* Mg₂P₂Sr (P-3m1, no. 164): diffusion Monte Carlo on cohesion (with LDA's fixed nodes, against r2SCAN) ΔE_coh (DMC − DFT) -0.13 eV atom⁻¹
* cryolite-type Cl₆Na₃Sc: diffusion Monte Carlo on cohesion (with LDA's fixed nodes, against r2SCAN) ΔE_coh (DMC − DFT) 0.06 eV atom⁻¹